## Sr2TiSnO6 in Fm-3m
DFT (LDA) results
remark: doubtful: it includes the strain energy of another functional's geometry
formation energy referenced to the Pm-3m phases of SrTiO3 and SrSnO3: -3.025 meV atom⁻¹